Simulation summary

1. slab of GaN(0001) passivated with NH₂ on ¾ of its uppermost Ga atoms and NH₃ on the remaining ¼, at an added HF coverage of 3.8 per nm², removal of one surface atom as GaF3(g), in-plane supercell area: 1.05 nm2: HSE06//r2SCAN+rVV10 (remark: not checked against measurements; an upper bound; the polar slab has an unscreened field) E_removal (easiest site found, any ligands from the surface) 7.02 eV
2. FeCl₂(101̄4) surface, reaction Fe* + 2 Cl* + 2 CH3CN(g) → Fe vacancy + FeCl2(CH3CN)2(g) at a top Fe atom (originally bonded to 5 Cl), in-plane supercell area: 1.50 nm2: rev-vdW-DF2//r2SCAN+rVV10 (remark: not checked against measurements; includes a rearrangement of the surface; its electronic state is in doubt; the vacancy's form may be peculiar to r2SCAN+rVV10) overall reaction energy per atom removed -0.27 eV
3. amorphous In-Zn oxide (In:Zn = 1:1), O atom (bonded to 1 In and 3 Zn; 3.14 Å from the defect) at an O vacancy with one H 3.6 Å away (charge -1; as H on metal; the missing O was bonded to 1 In and 3 Zn; the metals nearest to the vacant site are In at 2.0 Å, Zn at 2.1 Å, In at 2.4 Å, In at 2.6 Å and Zn at 3.1 Å): r²SCAN (remark: such values missed their lab check; a learned potential made the glass; it may ionize in a larger cell; metals trap two of the electrons, and in HSE06 such forms are almost never as stable as charge +1) nuclear quadrupole coupling constant C_Q of ¹⁷O -2.96 MHz, quadrupolar asymmetry parameter η_Q 0.50
4. low quartz (silicon(IV) oxide), Ge incorporated on the Si sublattice paired with the Na interstitial, M_tot = 1 μ_B at q = 0, M_tot = 0 μ_B at q = -1, metastable state at q = -1: HISS (remark: one charge is never the lowest (negative U); such values missed their lab check) emission FWHM at 0 K for hole capture in charge state -1 0.71 eV
5. periclase (magnesium monoxide), Pd incorporated on the Mg sublattice, charge -1, spin 1/2, about D4h symmetry, nucleus: Mg with 6 O at 1.99 to 2.12 Å, 4.23 Å from the atom with the most spin, mean of 4 alike: PBEsol on HSE06 geometries (remark: the isotropic part lacks core polarization) isotropic part of the ²⁵Mg hyperfine tensor -4.09 MHz, ²⁵Mg axial hyperfine parameter b (A∥ = a + 2b) -0.35 MHz
6. free-standing (110) slab of monoclinic (P21/c) HfO₂ with 8 cation layers, HCl uptake: 3 per 38 Å² per face: one-shot HSE06 on r2SCAN+rVV10 orbitals and geometries (remark: not checked against measurements; sensitive to the arrangement of H; the k-mesh can miss a band edge) ionization energy averaged over both surfaces 8.80 eV, average electron affinity (EA) of the top and bottom surfaces 3.59 eV
7. S-doped SiGe (F-43m, 7.3×10²⁰ cm⁻³, 3.12% of Ge sites substituted), long-range-ordered alloy, periodic impurities in the neutral charge state, lattice vectors from r2SCAN before doping, defect point group -43m, SOC off: HSE06 on r2SCAN geometries (remark: not checked against measurements; another form is close in energy, and other methods may prefer it; its carriers are neither clearly free nor bound; the conduction band edge is ill-defined) doping-induced shift of the lowest level of the split conduction band edge -0.341 eV, unfolded spectral weight of the lowest component of the split conduction band minimum 42 %, dopant-induced shift of the second-lowest CBM sublevel 0.015 eV, spectral weight of the second-lowest level of the split conduction band edge 23 %, energy shift upon doping of the third-lowest level of the split conduction band minimum 0.221 eV, w_3 of the split conduction band minimum 34 %
8. gas-phase dissociative ionization e⁻ + PtCl2(cod) → PtCl(cod) + Cl⁺ + 2 e⁻, cod: 1,5-cyclooctadiene: B2GP-PLYP-D3(BJ)//ωB97X-D3(BJ) (remark: not checked against measurements) thermochemical reaction threshold ΔE(0 K) 16.60 eV